Computed values

orpiment (As2S3), antimony-for-arsenic substitution (site 2 of 2), 1/16 substitution by DD-PBE0 → calculated widest gap near the Fermi level 2.657 eV, calculated gap between filled and empty levels 2.657 eV; vs observed: undoped As2S3 (monoclinic, P21/c): band gap 2.5 eV
CaMn2NAs [Cmcm] by PBE0 → calculated widest gap near the Fermi level 2.131 eV, calculated gap between filled and empty levels 2.131 eV, largest spin moment on one atom 3.616 μB
InAl4P2As3 [Imm2], tin-for-aluminum substitution (site 1 of 4), 1/12 substitution by PBEsol → calculated widest gap near the Fermi level 1.034 eV, calculated gap between filled and empty levels 0.000 eV
Bi2SiO5 [Cmc21], H substituting for O (1-fold site), 1 in 20 by rev-vdW-DF2 → calculated widest gap near the Fermi level 2.714 eV, calculated gap between filled and empty levels 0.000 eV